Calculated properties

Compound	Space group	Case	Method	Remark	Result
In3AuSb4	I-42m	on the lattice of In3GaSb4	r2SCAN	-	density of states within about 0.2 eV of the Fermi level 0.578 states/eV per atom
Br6 Cr1 Cu2	R-3	-	rVV10+SOC	-	density of states within about 0.2 eV of the Fermi level 0.928 states/eV per atom; largest spin moment on one atom 2.880 μB; largest orbital moment on one atom, in size 0.025 μB
Ir1 Ni3 Y2	R-3m	-	vdW-DF-C09	-	density of states within about 0.2 eV of the Fermi level 0.904 states/eV per atom
Al1 Ga1 In2 N2 Sb2	Pm	-	LDA	-	density of states within about 0.2 eV of the Fermi level 0.177 states/eV per atom
Cu1 Ga1 O6 Sn2	R3	-	BEEF-vdW	doubtful: the average over energy may be far from the value at the Fermi level itself, and can even change the other way	density of states within about 0.2 eV of the Fermi level 0.800 states/eV per atom
MgTiRu2	P4/mmm	-	r2SCAN	-	density of states within about 0.2 eV of the Fermi level 0.881 states/eV per atom; mean Fermi velocity 4.115 10⁵ m/s; Drude plasma energy (mean over directions) 6.195 eV; Drude plasma energy (in the basal plane) 6.232 eV; Drude plasma energy (along c) 6.120 eV; resistivity times mean free path, ρλ (mean over directions) 6.991 10⁻¹⁶ Ω m²
Al1 C1 Sc2 Ti1	P4/mmm	-	MS1	-	density of states within about 0.2 eV of the Fermi level 0.480 states/eV per atom
Cu1 La1 Si1	P-6m2	fixed LaZnSi cell	PBEsol	-	density of states within about 0.2 eV of the Fermi level 0.845 states/eV per atom; mean Fermi velocity 2.482 10⁵ m/s; largest spin moment on one atom 0.000 μB; Drude plasma energy (mean over directions) 2.975 eV; Drude plasma energy (in the basal plane) 3.366 eV; Drude plasma energy (along c) 1.972 eV
Mo1 N2 W1	P-6m2	-	r2SCAN+SOC	-	density of states within about 0.2 eV of the Fermi level 0.651 states/eV per atom; mean Fermi velocity 4.692 10⁵ m/s
Hf1 N3 V1 Zr1	P3m1	fixed HfZrTiN3 cell	mBEEF	-	density of states within about 0.2 eV of the Fermi level 0.501 states/eV per atom
Mo2 Nb1 Ta3	P4/mmm	-	r2SCAN+rVV10	-	density of states within about 0.2 eV of the Fermi level 0.925 states/eV per atom
D019 MoIr3	-	(11-20) in-plane biaxial strain of +2.4%, no out-of-plane cell relaxation	r2SCAN	-	density of states within about 0.2 eV of the Fermi level 0.623 states/eV per atom; energy relative to the unstrained cell 42.61 meV/atom; mean in-plane stress, positive in tension 18.58 GPa
C1 Nb2 Pd1	R-3m	-	HSE06	-	density of states within about 0.2 eV of the Fermi level 0.555 states/eV per atom; mean Fermi velocity 5.262 10⁵ m/s
Heusler HfPd2Sn	-	-	HSE06	-	density of states within about 0.2 eV of the Fermi level 0.298 states/eV per atom; mean Fermi velocity 6.496 10⁵ m/s; shear modulus (Hill average) 24.22 GPa; Young's modulus (Hill average) 69.20 GPa; elastic constant C11 163.0 GPa; elastic constant C12 161.1 GPa
Mg2 Ti1	P6/mmm	-	LDA	-	density of states within about 0.2 eV of the Fermi level 1.231 states/eV per atom; mean Fermi velocity 2.265 10⁵ m/s
B2 In1 Nb4 P1	P-6m2	-	PBEsol	-	density of states within about 0.2 eV of the Fermi level 0.238 states/eV per atom; shear modulus (Hill average) 109.4 GPa; Young's modulus (Hill average) 272.5 GPa; elastic constant C11 295.7 GPa; elastic constant C12 117.4 GPa; elastic constant C13 117.5 GPa
Ni5 Ti1	Cmmm	under uniaxial strain of -2% in the [001] direction	HSE06	-	density of states within about 0.2 eV of the Fermi level 0.476 states/eV per atom; energy relative to the unstrained cell 2.447 meV/atom; uniaxial stress, positive in tension -3.321 GPa
Mo1 Nb1 P3 Ta1	R3	-	r2SCAN	-	density of states within about 0.2 eV of the Fermi level 0.423 states/eV per atom
Al1 Nb2	I4/mmm	-	HSEsol+SOC	-	density of states within about 0.2 eV of the Fermi level 0.846 states/eV per atom; mean Fermi velocity 3.210 10⁵ m/s
Cu2 Hg1 S1 Sn1 Te3	Cm	-	PBEsol	-	density of states within about 0.2 eV of the Fermi level 0.087 states/eV per atom; shear modulus (Hill average) 20.26 GPa; Young's modulus (Hill average) 54.21 GPa; Poisson's ratio (Hill average) 0.338; longitudinal speed of sound in a polycrystal 3.540 km/s; transverse speed of sound in a polycrystal 1.752 km/s
Hf1 N4 Ta1 Ti2	Cmmm	-	TM	-	density of states within about 0.2 eV of the Fermi level 0.421 states/eV per atom
Ir2 Zn1 Zr1	P4/mmm	-	HSE12s	-	density of states within about 0.2 eV of the Fermi level 0.157 states/eV per atom; mean Fermi velocity 5.632 10⁵ m/s
Cu1 Pt2 W1	P4/mmm	-	TM	-	density of states within about 0.2 eV of the Fermi level 0.461 states/eV per atom; mean Fermi velocity 5.509 10⁵ m/s
AgAl	P4mm	-	HSEsol+SOC	-	density of states within about 0.2 eV of the Fermi level 0.295 states/eV per atom